Calculated properties

Calculations on orthorhombic Sc2MnCuCd4 (space group Amm2, no. 38) with SevenNet-l3i5 (machine-learned potential) yield a volume per atom of 19.6 Å³ per atom.
Calculations on monoclinic PtTa2Te6 (space group C2/m, no. 12) (at 1 GPa) with r²SCAN+D3(BJ) yield a DOS within ~0.2 eV of EF of 0.412 states/eV per atom.